Computed values

r²SCAN gives Ta3AlN(131) [#63] a surface energy σ of 2.26 J/m².
r²SCAN+D4 predicts that TaMoSb3S4(001) [#2] has an electron work function of 4.65 eV.